{"formula": "CrTe4Ti", "sg": "#12", "xc": "r2SCAN meta-GGA", "remark": "the magnetic order is undecided", "net magnetic moment [μB per atom]": 0.44}